Simulation summary

Calculations on the (001) surface of VW2 [I4/mmm, #139] (13.9 Å slab) with r²SCAN yield a N(E) within ~0.2 eV of EF of 1.038 states/eV per atom.

Calculations on the neutral H(i) defect in Ga6Al2N5As3 [P1, #1] (supercell of 32 atoms) with PBEsol (remark: doubtful: it relaxed to a cell whose proportions differ from the given one's by over 8%) yield a N(E) within ~0.4 eV of EF of 0.124 states/eV per atom.

Calculations on the Se(Bi) defect in rhombohedral Bi2Te3 [R-3m, #166] (25% Se doping) with HSE06 yield a calculated occupied-unoccupied gap of 0.000 eV.

With PET-OMat-S (machine-learned potential), we obtain for W substituting for Mo (site 3 of 3) in Mo3Rh5 [Amm2] (1 in 12) a ΔE_sub of 0.02 eV.